Calculated properties

At the HSE06 level, a neutral vacant Co site (Va_{Co}) in Sc₂IrCo in No. 225 (relative to the pure elements, supercell of 32 atoms) (remark: doubtful: it includes the strain energy of another functional's geometry) shows a defect formation enthalpy ΔHf of 1.40 eV.